Within optB86b-vdW on r2SCAN geometries, Al diffusion by exchange with a vacancy in IrSi in #62 (Si-site species + V_Si pair, cell setting with b < a < c) (remark: not checked against measurements; activation energies built on it missed their lab check) is found to have an energy barrier for migration parallel to [010] of 1.14 eV, an upper bound on the migration barrier for three-dimensional diffusion of 1.61 eV and a highest saddle-point energy for solute jumps, relative to the most stable solute–vacancy pair of 0.71 eV. Within optB86b-vdW, a WSe2 multilayer of 6 layers stacked AbA CaC AbA BcB CaC AbA (site order: bottom to top, uppercase = anion) (remark: not checked against measurements) is found to have an average electrostatic potential at the atoms of layer 2 relative to those of layer 1 (layers numbered from the bottom) of 57.3 mV, an average electrostatic potential at the atoms of layer 3 relative to those of layer 2 (layers numbered from the bottom) of -49.4 mV, an average electrostatic potential at the atoms of layer 4 relative to those of layer 3 (layers numbered from the bottom) of -50.7 mV, an average electrostatic potential at the atoms of layer 5 relative to those of layer 4 (layers numbered from the bottom) of -50.8 mV and an average electrostatic potential at the atoms of layer 6 relative to those of layer 5 (layers numbered from the bottom) of -58.5 mV.